Computed values

Cl GB diffusion in fcc Cu (along the Σ7 (321)[-111] symmetric tilt GB); PBEsol (remark: the same calculation in r2SCAN missed its lab check); diffusion barrier of the Cl_CuV_Cu pair along [-111]: 1.02 eV; diffusion barrier of the Cl_CuV_Cu pair along [1-45]: 1.02 eV